According to r²SCAN, a Ga atom (bonded to 4 O; 3.94 Å from the defect) at interstitial H (charge +1; as a hydroxyl; nearest metals Ga at 2.5 Å, Ga at 2.5 Å, Zn at 2.6 Å, Zn at 2.9 Å and Ga at 3.1 Å) in amorphous Ga-Zn oxide (Ga:Zn = 5:1) (remark: such values missed their lab check; a learned potential made the glass) has a ⁷¹Ga C_Q of 10.4 MHz and an asymmetry η$_Q$ of the quadrupole coupling tensor of 0.65.
At the RPBE + transition-state theory with r²SCAN vibrations level, a single Ta adatom on C40 TaSi$_2$(11-20) with mixed Si/Ta termination (bulk-terminated, minimum-surface-energy termination) (remark: the same calculation in r2SCAN missed its lab check on pure metals' adatoms; a lower path may exist; this ideal face wouldn't be stable in equilibrium) shows a lg D$_{defect}$ (D in cm²/s, 300 °C, ⊥ [001]) of -26.5, a log10 [δ_sD_s (cm³/s)] across [001], 100 °C, stoichiometric compound of -60.2, a log10 [δ_sD_s (cm³/s)] across [001], 300 °C, stoichiometric compound of -42.3 and a log10 [δ_sD_s (cm³/s)] across [001], 400 °C, stoichiometric compound of -37.3.
According to ωB97M(2)//PBE0-D3(BJ), the gas-phase reaction BMe3(NMe3) → BMe3 + NMe3 (remark: this method missed its lab check) has a bond-breaking enthalpy at 298 K of 75.8 kJ mol⁻¹.
According to scalar-relativistic PBE0, an isolated pair of neutral Zn and Br atoms (lowest electronic state found, head-on collision, by centre-of-mass energy) (remark: not checked against measurements) has an apsis of the collision at 1000 eV of 0.588 Å and an apsis of the collision at 3000 eV of 0.409 Å.
At the HSE level, a Ti-for-Ga substitution (TiGa) in gallium antimonide-I (atoms exchanged with reservoirs of the pure elements) (remark: an unsure finite-size correction; a hybrid suits this metal reservoir poorly; not checked against measurements) shows an E$_{form}$ (E$_F$ at midgap) of 0.85 eV, a favored charge state for the Fermi level at the gap center of 0.00 e, a formation energy at the VBM for charge state 0 of 0.85 eV and a formation energy at the VBM for charge state -1 of 1.38 eV.
According to PBEsol ΔSCF on r²SCAN geometries, a P-for-Si substitution (PSi) in sinoite (disilicon dinitride oxide) (charge -1, atom: N with 2 Si at 1.73 to 1.74 Å and 1 P at 1.76 Å, 1.7 Å from the defect) (remark: such values missed their lab check) has a N 1s core-level shift relative to the perfect crystal of -0.77 eV.
According to r²SCAN-D4//ωB97X-D3(BJ), gaseous AlCl3(C2H4) (name: trichloro(ethylene)aluminium) (remark: not checked against measurements) has a vertical ionization potential of 10.46 eV, a vertical EA of 0.22 eV, an electron affinity (adiabatic) of 2.02 eV and an anion vertical electron detachment energy (VEDE) of 3.19 eV.
According to RPBE, a vacancy on the Al sublattice (v$_{\mathrm{Al}}$) in vanadium trialuminide [I4/mmm, no. 139] (D0₂₂ phase) (remark: the same calculation in r2SCAN missed its lab check on diffusion in compounds) has an effective formation energy at 300 °C and exact stoichiometry of 1.63 eV.